Calculated properties

orthorhombic Ca2PdZrO6 in No. 51; r²SCAN; ΔE_f: -2.60 eV per atom
monoclinic Mg3Mo2O6 in No. 12; r²SCAN+U; ΔE_f: -2.50 eV per atom